Calculations on tetragonal MgRu2Ge2 (space group I4/mmm) with HSE06 hybrid DFT yield an elastic constant C33 of 212.9 GPa, an elastic constant C44 of 22.75 GPa, a Poisson's ratio (Voigt–Reuss–Hill average) of 0.373, an aggregate compressional wave velocity VP of 5.199 km s⁻¹, a transverse acoustic velocity vT in polycrystalline form of 2.338 km s⁻¹ and an elastic Debye temperature θD of 306.6 K.
With DFT (PBEsol), we obtain for rhombohedral VZn3Ga3 (space group R-3m) an elastic constant C33 of 187.6 GPa, an elastic constant C44 of 50.58 GPa, a Poisson's ratio (Voigt–Reuss–Hill average) of 0.250, an aggregate compressional wave velocity VP of 5.191 km s⁻¹, a transverse acoustic velocity vT in polycrystalline form of 2.997 km s⁻¹ and an elastic Debye temperature θD of 398.6 K.
Calculations on tetragonal MoNi2Ga (space group P4/mmm) with HSE06 hybrid DFT yield an elastic constant C33 of 275.5 GPa, an elastic constant C44 of 133.2 GPa, a Poisson's ratio (Voigt–Reuss–Hill average) of 0.314, an aggregate compressional wave velocity VP of 5.962 km s⁻¹, a transverse acoustic velocity vT in polycrystalline form of 3.107 km s⁻¹ and an elastic Debye temperature θD of 448.6 K.
Calculations on rhombohedral In2Ga3Sb5 (space group R3m) with DFT (PBEsol) yield an elastic constant C33 of 93.10 GPa, an elastic constant C44 of 22.59 GPa, a Poisson's ratio (Voigt–Reuss–Hill average) of 0.277, a Vickers hardness (empirical model) of 3.737 GPa, an aggregate compressional wave velocity VP of 3.777 km s⁻¹ and a transverse acoustic velocity vT in polycrystalline form of 2.099 km s⁻¹.
Calculations on rhombohedral Hf2TiTe6 (space group R-3) with rVV10 yield an elastic constant C33 of 40.70 GPa, an elastic constant C44 of 14.13 GPa and a Poisson's ratio (Voigt–Reuss–Hill average) of 0.243.
Calculations on tetragonal Hf4Mo (space group I4/m) with r2SCAN meta-GGA yield an elastic constant C33 of 224.0 GPa, an elastic constant C44 of 55.00 GPa, a Poisson's ratio (Voigt–Reuss–Hill average) of 0.353, an aggregate compressional wave velocity VP of 3.539 km s⁻¹, a transverse acoustic velocity vT in polycrystalline form of 1.686 km s⁻¹ and an elastic Debye temperature θD of 205.2 K.
With DFT (PBEsol), we obtain for SrIr5 (space group P6/mmm) an elastic constant C33 of 477.1 GPa, an elastic constant C44 of 83.93 GPa, a ħω_p (directional average) of 5.286 eV, a basal-plane Drude plasma energy ħω_p of 4.595 eV, a Drude plasma energy ħω_p along the c axis of 6.450 eV and a (ρλ)_avg over directions of 7.003 10⁻¹⁶ Ω m².
Calculations on rhombohedral Ca4N2HCl (space group R-3m) with DFT (PBEsol) yield an elastic constant C33 of 91.55 GPa, an elastic constant C44 of 33.71 GPa, a Poisson's ratio (Voigt–Reuss–Hill average) of 0.217, an aggregate compressional wave velocity VP of 6.452 km s⁻¹, a transverse acoustic velocity vT in polycrystalline form of 3.878 km s⁻¹ and an elastic Debye temperature θD of 496.6 K.
Calculations on hexagonal YRh2Zn3 (space group P6/mmm) with DFT (PBEsol) yield an elastic constant C33 of 257.1 GPa, an elastic constant C44 of 61.49 GPa, a ħω_p (directional average) of 4.770 eV, a basal-plane Drude plasma energy ħω_p of 4.216 eV, a Drude plasma energy ħω_p along the c axis of 5.720 eV and a (ρλ)_avg over directions of 12.07 10⁻¹⁶ Ω m².
Calculations on tetragonal Rb2ZnGeTe4 (space group I-42m) with PBE0 yield an elastic constant C33 of 54.88 GPa, an elastic constant C44 of 7.14 GPa, a Poisson's ratio (Voigt–Reuss–Hill average) of 0.265, an aggregate compressional wave velocity VP of 2.480 km s⁻¹, a transverse acoustic velocity vT in polycrystalline form of 1.401 km s⁻¹ and an elastic Debye temperature θD of 141.8 K.
Calculations on rhombohedral Ti2VMo2 (space group R-3m) with HISS yield an elastic constant C33 of 302.0 GPa, an elastic constant C44 of 71.00 GPa, a Poisson's ratio (Voigt–Reuss–Hill average) of 0.357, an aggregate compressional wave velocity VP of 6.148 km s⁻¹, a transverse acoustic velocity vT in polycrystalline form of 2.900 km s⁻¹ and an elastic Debye temperature θD of 391.7 K.
Calculations on rhombohedral NaRhTe2 (space group R-3m) with DFT (PBEsol) yield an elastic constant C33 of 45.85 GPa, an elastic constant C44 of 15.33 GPa, a Poisson's ratio (Voigt–Reuss–Hill average) of 0.293, an aggregate compressional wave velocity VP of 3.392 km s⁻¹, a transverse acoustic velocity vT in polycrystalline form of 1.837 km s⁻¹ and an elastic Debye temperature θD of 208.9 K.
With DFT (PBEsol), we obtain for LaIrGe (space group P63/mmc) an elastic constant C33 of 104.1 GPa, an elastic constant C44 of 34.94 GPa, a Poisson's ratio (Voigt–Reuss–Hill average) of 0.397, an aggregate compressional wave velocity VP of 3.752 km s⁻¹, a transverse acoustic velocity vT in polycrystalline form of 1.552 km s⁻¹ and an elastic Debye temperature θD of 185.9 K.
Calculations on tetragonal HfNi2P2 (space group I4/mmm) with HSEsol yield an elastic constant C33 of 337.8 GPa, an elastic constant C44 of 82.62 GPa, a Poisson's ratio (Voigt–Reuss–Hill average) of 0.333, an aggregate compressional wave velocity VP of 5.836 km s⁻¹, a transverse acoustic velocity vT in polycrystalline form of 2.923 km s⁻¹ and an elastic Debye temperature θD of 422.2 K.
Calculations on rhombohedral Pt4S7Te (space group R3m) with DFT (PBEsol) yield an elastic constant C33 of 99.75 GPa, an elastic constant C44 of 23.81 GPa, a Poisson's ratio (Voigt–Reuss–Hill average) of 0.293, an aggregate compressional wave velocity VP of 3.424 km s⁻¹, a transverse acoustic velocity vT in polycrystalline form of 1.854 km s⁻¹ and an elastic Debye temperature θD of 221.6 K.
With DFT (PBEsol), we obtain for Ni6Ga4AlSi (space group I4/mmm) an elastic constant C33 of 204.8 GPa, an elastic constant C44 of 95.14 GPa, a Poisson's ratio (Voigt–Reuss–Hill average) of 0.365, an aggregate compressional wave velocity VP of 5.569 km s⁻¹, a transverse acoustic velocity vT in polycrystalline form of 2.566 km s⁻¹ and an elastic Debye temperature θD of 379.9 K.
With DFT (PBEsol), we obtain for trigonal Mg2Hg2SSe3 (space group P3m1) an elastic constant C33 of 78.24 GPa, an elastic constant C44 of 11.87 GPa, a Poisson's ratio (Voigt–Reuss–Hill average) of 0.373, an aggregate compressional wave velocity VP of 3.539 km s⁻¹, a transverse acoustic velocity vT in polycrystalline form of 1.591 km s⁻¹ and an elastic Debye temperature θD of 178.9 K.
Calculations on tetragonal K2CaCdSb2 (space group P-4m2) with DFT (PBEsol) yield an elastic constant C33 of 36.23 GPa, an elastic constant C44 of 9.53 GPa, a Poisson's ratio (Voigt–Reuss–Hill average) of 0.259, an aggregate compressional wave velocity VP of 3.218 km s⁻¹, a transverse acoustic velocity vT in polycrystalline form of 1.834 km s⁻¹ and an elastic Debye temperature θD of 188.2 K.
Calculations on tetragonal CaIr2BP (space group I4mm) with DFT (PBEsol) yield an elastic constant C33 of 86.25 GPa, an elastic constant C44 of 99.81 GPa, a ħω_p (directional average) of 4.510 eV, a basal-plane Drude plasma energy ħω_p of 4.166 eV, a Drude plasma energy ħω_p along the c axis of 5.128 eV and a (ρλ)_avg over directions of 16.27 10⁻¹⁶ Ω m².
With DFT (PBEsol), we obtain for hexagonal Hf4InGaN2 (space group P-6m2) an elastic constant C33 of 264.8 GPa, an elastic constant C44 of 113.1 GPa, a Poisson's ratio (Voigt–Reuss–Hill average) of 0.242, an aggregate compressional wave velocity VP of 4.969 km s⁻¹, a transverse acoustic velocity vT in polycrystalline form of 2.900 km s⁻¹ and an elastic Debye temperature θD of 381.9 K.
Calculations on trigonal Y2Pt3PdSi2 (space group P3m1) with DFT (PBEsol) yield an elastic constant C33 of 188.8 GPa, an elastic constant C44 of 64.31 GPa, a Poisson's ratio (Voigt–Reuss–Hill average) of 0.326, an aggregate compressional wave velocity VP of 4.562 km s⁻¹, a transverse acoustic velocity vT in polycrystalline form of 2.317 km s⁻¹ and an elastic Debye temperature θD of 296.9 K.
Calculations on Ni3Pb (space group P63/mmc) with DFT (PBEsol) yield an elastic constant C33 of 289.5 GPa, an elastic constant C44 of 51.64 GPa, a Poisson's ratio (Voigt–Reuss–Hill average) of 0.338, an aggregate compressional wave velocity VP of 4.502 km s⁻¹, a transverse acoustic velocity vT in polycrystalline form of 2.229 km s⁻¹ and an elastic Debye temperature θD of 315.4 K.
Calculations on RhCu4 (space group I4/mmm) with DFT (PBEsol) yield an elastic constant C33 of 206.7 GPa, an elastic constant C44 of 109.7 GPa, a ħω_p (directional average) of 5.971 eV, a basal-plane Drude plasma energy ħω_p of 6.428 eV, a Drude plasma energy ħω_p along the c axis of 4.929 eV and a (ρλ)_avg over directions of 7.281 10⁻¹⁶ Ω m².
With rVV10, we obtain for rhombohedral SiSbSe3 (space group R-3) an elastic constant C33 of 33.27 GPa, an elastic constant C44 of 9.95 GPa and a Poisson's ratio (Voigt–Reuss–Hill average) of 0.292.
Calculations on trigonal Ba2LaS3 (space group P-3m1) with DFT (PBEsol) yield an elastic constant C33 of 91.50 GPa, an elastic constant C44 of 46.24 GPa, a Poisson's ratio (Voigt–Reuss–Hill average) of 0.269, an aggregate compressional wave velocity VP of 4.553 km s⁻¹, a transverse acoustic velocity vT in polycrystalline form of 2.560 km s⁻¹ and an elastic Debye temperature θD of 276.9 K.
Calculations on Nb2TiSiC4 (space group P3m1) with DFT (PBEsol) yield an elastic constant C33 of 187.2 GPa, an elastic constant C44 of 59.10 GPa, a Poisson's ratio (Voigt–Reuss–Hill average) of 0.381, an aggregate compressional wave velocity VP of 7.073 km s⁻¹, a transverse acoustic velocity vT in polycrystalline form of 3.107 km s⁻¹ and an elastic Debye temperature θD of 447.7 K.
Calculations on tetragonal LaAg2GeSi (space group I4mm) with HSE06 hybrid DFT yield an elastic constant C33 of 150.6 GPa, an elastic constant C44 of 71.04 GPa, a Poisson's ratio (Voigt–Reuss–Hill average) of 0.235, an aggregate compressional wave velocity VP of 4.733 km s⁻¹, a transverse acoustic velocity vT in polycrystalline form of 2.784 km s⁻¹ and an elastic Debye temperature θD of 336.5 K.
With DFT (PBEsol), we obtain for rhombohedral Zn2CdTeO6 (space group R3) an elastic constant C33 of 202.3 GPa, an elastic constant C44 of 31.62 GPa, a Poisson's ratio (Voigt–Reuss–Hill average) of 0.369, an aggregate compressional wave velocity VP of 5.579 km s⁻¹, a transverse acoustic velocity vT in polycrystalline form of 2.545 km s⁻¹ and an elastic Debye temperature θD of 377.5 K.
With DFT (PBEsol), we obtain for rhombohedral RuCu5 (space group R32) an elastic constant C33 of 317.6 GPa, an elastic constant C44 of 45.00 GPa, a ħω_p (directional average) of 3.011 eV, a basal-plane Drude plasma energy ħω_p of 3.247 eV, a Drude plasma energy ħω_p along the c axis of 2.473 eV and a (ρλ)_avg over directions of 13.43 10⁻¹⁶ Ω m².
With HSE06 hybrid DFT, we obtain for tetragonal SrTaPt (space group P4/nmm) an elastic constant C33 of 78.35 GPa, an elastic constant C44 of 26.79 GPa, a Poisson's ratio (Voigt–Reuss–Hill average) of 0.315, an aggregate compressional wave velocity VP of 3.377 km s⁻¹, a transverse acoustic velocity vT in polycrystalline form of 1.755 km s⁻¹ and an elastic Debye temperature θD of 198.1 K.
With HSE06 hybrid DFT, we obtain for trigonal SrInAlGe2 (space group P3m1) an elastic constant C33 of 86.02 GPa, an elastic constant C44 of 25.69 GPa, a Poisson's ratio (Voigt–Reuss–Hill average) of 0.239, an aggregate compressional wave velocity VP of 4.417 km s⁻¹, a transverse acoustic velocity vT in polycrystalline form of 2.586 km s⁻¹ and an elastic Debye temperature θD of 291.5 K.
Calculations on tetragonal Sc2TiNbGe2 (space group P-4m2) with DFT (PBEsol) yield an elastic constant C33 of 235.6 GPa, an elastic constant C44 of 65.35 GPa, a ħω_p (directional average) of 2.862 eV, a basal-plane Drude plasma energy ħω_p of 3.094 eV, a Drude plasma energy ħω_p along the c axis of 2.331 eV and a (ρλ)_avg over directions of 15.74 10⁻¹⁶ Ω m².